{"compound": "HfPtPd2", "space_group": "P4/mmm", "method": "vdW-DF2", "bulk modulus [GPa]": 153}
{"compound": "ThOsH6", "space_group": "#166", "method": "PBEsol+SOC", "bulk modulus [GPa]": 110}
{"compound": "Mo2InGaO8", "space_group": "#44", "method": "DFT-PBEsol", "bulk modulus [GPa]": 207}
{"compound": "YZrB4", "space_group": "#191", "method": "DFT-PBEsol", "bulk modulus [GPa]": 208}
{"compound": "LaY3Se6", "space_group": "Fdd2", "method": "PET-OMAD-S (machine-learned potential)", "bulk modulus [GPa]": 36}
{"compound": "MgZn2In2O6", "space_group": "#160", "method": "MACE-MPA-0 (machine-learned potential)", "bulk modulus [GPa]": 121}
{"compound": "IrZn2Ge", "space_group": "#194", "method": "SevenNet-l3i5 (machine-learned potential)", "bulk modulus [GPa]": 119}
{"compound": "TlSiP", "space_group": "#160", "method": "PET-OMAD-S (machine-learned potential)", "bulk modulus [GPa]": 61}
{"compound": "Ba3SiO", "space_group": "#74", "method": "DFT-PBEsol", "bulk modulus [GPa]": 42}
{"compound": "NaSr2LaSe4", "space_group": "#10", "method": "PET-OMAD-S (machine-learned potential)", "bulk modulus [GPa]": 39}
{"compound": "CsSbSTe", "space_group": "#160", "method": "DFT-PBEsol", "bulk modulus [GPa]": 34}
{"compound": "LaZnCd", "space_group": "#194", "method": "DFT (LDA)", "bulk modulus [GPa]": 59}
{"compound": "AgCdScSe3", "space_group": "Cm", "method": "DFT-PBEsol", "bulk modulus [GPa]": 54}
{"compound": "CaMg2PAs", "space_group": "#156", "method": "PET-MAD-S 1.6 (machine-learned potential)", "bulk modulus [GPa]": 54}
{"compound": "Au2Al2SSe3", "space_group": "C2", "method": "DFT-PBEsol", "bulk modulus [GPa]": 40}
{"compound": "La3RuSb", "space_group": "#221", "method": "DFT-PBEsol", "bulk modulus [GPa]": 60}
{"compound": "Be5Hf", "space_group": "#191", "method": "DFT-r2SCAN", "bulk modulus [GPa]": 135}
{"compound": "PtAgZn2", "space_group": "Fm-3m", "method": "HISS", "bulk modulus [GPa]": 141}
{"compound": "La2Y2TeSe3At4", "space_group": "#8", "method": "PET-MAD-S 1.6+D3(BJ) (machine-learned potential)", "bulk modulus [GPa]": 20}
{"compound": "Mo8Pd", "space_group": "I4/mmm", "method": "DFT-r2SCAN", "bulk modulus [GPa]": 253}
{"compound": "Be2Zn2Se3S", "space_group": "#8", "method": "DFT-PBEsol", "bulk modulus [GPa]": 75}
{"compound": "Ca2MgAl6C6", "space_group": "#162", "method": "PET-MAD-S 1.6 (machine-learned potential)", "bulk modulus [GPa]": 126}
{"compound": "VRh", "space_group": "#63", "method": "DFT-HSE06", "bulk modulus [GPa]": 264}
{"compound": "Mg2CdZnS4", "space_group": "#111", "method": "DFT (LDA)", "bulk modulus [GPa]": 68}
{"compound": "PdAuAgIn", "space_group": "#119", "method": "SevenNet-0 (machine-learned potential)", "bulk modulus [GPa]": 112}
{"compound": "Ta3W2Mo", "space_group": "#65", "method": "EAM (force field)", "bulk modulus [GPa]": 231}
{"compound": "Li2LaAlO4", "space_group": "#121", "method": "DFT-PBEsol", "bulk modulus [GPa]": 122}
{"compound": "Au3Ag2In", "space_group": "P-6m2", "method": "PET-OMat-S (machine-learned potential)", "bulk modulus [GPa]": 91}
{"compound": "YInN2", "space_group": "P3m1", "method": "PET-OMat-S (machine-learned potential)", "bulk modulus [GPa]": 107}
{"compound": "Ag2ZnSiS2Te2", "space_group": "Fmm2", "method": "PET-OMAD-S (machine-learned potential)", "bulk modulus [GPa]": 56}
{"compound": "antiperovskite La3AlC", "method": "DFT-PBEsol", "bulk modulus [GPa]": 60}
{"compound": "ZnBi2TiO6", "space_group": "#146", "method": "SevenNet-0 (machine-learned potential)", "bulk modulus [GPa]": 79}